{"formula": "vacant As site near the boundary between HfO2 and GaAs(110)", "case": "0.9 Å into the GaAs from interface 1, the upper (110) face of GaAs against HfO2, site bonded to 3 Ga + 1 Hf", "xc": "HSE", "remark": "one site in one model; a metastable level; this method missed its lab check", "Franck–Condon (vertical) charge transition level, +3 → +2, above the GaAs valence band edge [eV]": 0.87, "E(q = +2, geometry of q = +3) − E(q = +2, relaxed geometry) [eV]": 0.58, "Franck–Condon (vertical) charge transition level, +2 → +3, above the GaAs valence band edge [eV]": -0.34, "E(q = +3, geometry of q = +2) − E(q = +3, relaxed geometry) [eV]": 0.63, "ΔQ (+3/+2) [amu^½ Å]": 6.5}